{"compound": "In8P3As4Sb", "space_group": "R3m", "system": "neutral Cu_i defect, 48-atom supercell", "method": "r²SCAN", "maximum host-atom displacement [Å]": 0.118}
{"compound": "Ag5Al4", "space_group": "I4/mmm", "system": "neutral C_i defect, 27-atom supercell", "method": "r²SCAN", "maximum host-atom displacement [Å]": 0.436}
{"compound": "NiBi2O6", "space_group": "Pnnm", "system": "neutral Ni_i defect, 36-atom supercell", "method": "r²SCAN", "remark": "doubtful", "maximum host-atom displacement [Å]": 0.436}
{"compound": "CsTiO6I", "space_group": "P312", "system": "neutral Ar_i defect, 27-atom supercell", "method": "HSE06", "maximum host-atom displacement [Å]": 0.292}
{"compound": "Na2TiGeO5", "space_group": "P4/nmm", "system": "neutral H_i defect, 36-atom supercell", "method": "r²SCAN", "maximum host-atom displacement [Å]": 0.414}
{"compound": "CaSb2F12", "space_group": "C2", "system": "neutral V_F defect (site 1 of 6), 45-atom supercell", "method": "rVV10", "maximum host-atom displacement [Å]": 0.328}
{"compound": "MgZr2Mo", "space_group": "P4/mmm", "system": "neutral H_i defect, 32-atom supercell", "method": "r²SCAN", "maximum host-atom displacement [Å]": 0.073}
{"compound": "Ga3PAsSb", "space_group": "P-4m2", "system": "neutral P_i defect, 24-atom supercell", "method": "r²SCAN", "maximum host-atom displacement [Å]": 1.117}
{"compound": "Li4Ca3Si2N6", "space_group": "C2/m", "system": "neutral N_i defect, 30-atom supercell", "method": "r²SCAN", "maximum host-atom displacement [Å]": 0.709}
{"compound": "Ga2AlNP2", "space_group": "Cm", "system": "neutral Ga_i defect, 36-atom supercell", "method": "PBEsol", "maximum host-atom displacement [Å]": 1.630}
{"compound": "CsNaHgS2", "space_group": "C2/m", "system": "neutral Na_i defect, 30-atom supercell", "method": "r²SCAN", "maximum host-atom displacement [Å]": 0.909}
{"compound": "RbAsO2", "space_group": "Pbcm", "system": "neutral Li_i defect, 32-atom supercell", "method": "r²SCAN", "maximum host-atom displacement [Å]": 0.454}